Relaxed structures from a DFT study of these cases:
- bulk tetragonal (P4mm) KNbO3; stress-free
- bulk rock-salt VN; stress-free
- a shorted capacitor of tetragonal (P4mm) KNbO3 (001) between VN(001) electrodes; 16 cation planes thick, ending in NbO2 below and KO above, rock-salt VN strained to fit the film, started as one domain

They can include metastable forms, forms that only their symmetry keeps from distorting, and reference structures, such as a clean host or a free molecule. Many lattices were held, and may come from another functional. Learned potentials proposed many of the starting structures, and made any amorphous part.

A periodic stack of film and electrode (8 K, 10 N, 8 Nb, 24 O and 10 V atoms), relaxed in r2SCAN+rVV10 with its third lattice vector free:
60
Lattice="3.9696 0 0 0 3.9696 0 0 1.9848 43.7043" pbc="T T T"
K 0 3.97 0.012
O 0 1.985 1.926
O 1.985 3.97 1.926
Nb 1.985 1.985 2.117
O 1.985 1.985 3.971
K 0 3.97 4.075
O 0 1.985 6.021
O 1.985 3.97 6.02
Nb 1.985 1.985 6.152
O 1.985 1.985 8.043
K 0 3.97 8.11
O 0 1.985 10.082
Nb 1.985 1.985 10.138
O 1.985 3.97 10.082
O 1.985 1.985 12.102
K 0 3.97 12.113
O 0 1.985 14.124
Nb 1.985 1.985 14.09
O 1.985 3.97 14.125
K 0 3.97 16.107
O 1.985 1.985 16.162
Nb 1.985 1.985 18.065
O 0 1.985 18.185
O 1.985 3.97 18.186
K 0 3.97 20.136
O 1.985 1.985 20.238
Nb 1.985 1.985 22.093
O 0 1.985 22.28
O 1.985 3.97 22.28
K 0 3.97 24.195
O 1.985 1.985 24.354
Nb 1.985 1.985 26.174
O 0 1.985 26.423
O 1.985 3.97 26.423
K 0 3.97 28.176
O 1.985 1.985 28.659
V 1.985 1.985 30.346
N 0 1.985 30.88
N 1.985 3.97 30.887
V 0 3.97 31.167
N 1.985 1.985 32.892
V 0 1.985 33.003
V 1.985 3.97 33.01
N 0 3.97 33.104
V 1.985 1.985 34.911
N 0 1.985 35.105
N 1.985 3.97 35.134
V 0 3.97 35.431
N 1.985 1.985 37.214
N 0 3.97 37.306
V 0 1.985 37.442
V 1.985 3.97 37.505
V 1.985 1.985 39.318
V 0 3.97 39.334
N 0 1.985 39.415
N 1.985 3.97 39.496
O 1.985 1.985 41.48
O 0 3.97 41.453
Nb 1.985 3.97 41.734
O 1.985 3.97 43.569

A periodic stack of film and electrode (8 K, 10 N, 8 Nb, 24 O and 10 V atoms), relaxed in r2SCAN+rVV10 with its third lattice vector free:
60
Lattice="3.9696 0 0 0 3.9696 0 0 1.9848 43.6268" pbc="T T T"
O 0 1.985 1.675
O 1.985 3.97 1.674
Nb 1.985 1.985 1.936
O 1.985 1.985 3.749
K 0 3.97 3.922
O 0 1.985 5.828
O 1.985 3.97 5.827
Nb 1.985 1.985 6.036
O 1.985 1.985 7.874
K 0 3.97 7.996
O 0 1.985 9.929
O 1.985 3.97 9.928
Nb 1.985 1.985 10.105
O 1.985 1.985 11.957
K 0 3.97 12.064
O 0 1.985 14.002
O 1.985 3.97 14.002
Nb 1.985 1.985 14.164
O 1.985 1.985 16.025
K 0 3.97 16.126
O 0 1.985 18.066
O 1.985 3.97 18.065
Nb 1.985 1.985 18.216
O 1.985 1.985 20.087
K 0 3.97 20.179
O 0 1.985 22.123
O 1.985 3.97 22.123
Nb 1.985 1.985 22.256
O 1.985 1.985 24.144
K 0 3.97 24.217
O 0 1.985 26.178
O 1.985 3.97 26.178
Nb 1.985 1.985 26.273
O 1.985 1.985 28.19
K 0 3.97 28.22
O 0 1.985 30.212
O 1.985 3.97 30.23
Nb 1.985 1.985 30.254
V 0 1.985 32.244
N 0 3.97 32.288
V 1.985 3.97 32.318
N 1.985 1.985 32.469
N 0 1.985 34.343
V 0 3.97 34.304
N 1.985 3.97 34.451
V 1.985 1.985 34.653
V 0 1.985 36.325
N 0 3.97 36.597
N 1.985 1.985 36.664
V 1.985 3.97 36.795
N 0 1.985 38.616
V 1.985 1.985 38.745
V 0 3.97 38.709
N 1.985 3.97 38.819
V 0 1.985 40.552
N 1.985 1.985 40.837
N 0 3.97 40.834
V 1.985 3.97 41.368
O 1.985 3.97 43.049
K 0 1.985 43.551
